Q: What does r2SCAN give for Ba8Ru7O24 [P3m1]?
A: The K_0 is 122 GPa.

Task: estimate the r²SCAN+rVV10 result for HgCd2Se3 [Cc].
Answer: K_0 54 GPa

Task: estimate the r2SCAN result for LaLiO2 [No. 14].
Answer: K_0 108 GPa

Task: estimate the r2SCAN result for Mn6Si5 [Ibam].
Answer: K_0 157 GPa

Q: What does r²SCAN+rVV10 give for Sn9HgSe18 [No. 12]?
A: The K_0 is 30 GPa.

Q: What does r2SCAN give for Ca2SiS4 [No. 227]?
A: The K_0 is 68 GPa.

Q: What does r2SCAN give for K3Yb(OH)6 [C2/c]?
A: The K_0 is 29 GPa.

Q: What does r²SCAN+rVV10 give for Re3W2O2N8H5 [No. 8]?
A: The K_0 is 158 GPa.

Q: What does r²SCAN+U+rVV10 give for Co6Ta2Mo2O17 [R32]?
A: The K_0 is 81 GPa.

Task: estimate the r2SCAN result for PbTlCl3 [No. 62].
Answer: K_0 21 GPa

Task: estimate the r2SCAN result for Ni8In3GaN2 [P21/m].
Answer: K_0 160 GPa

Task: estimate the r²SCAN+U result for TaZnCu15Y7O32 [No. 1].
Answer: K_0 179 GPa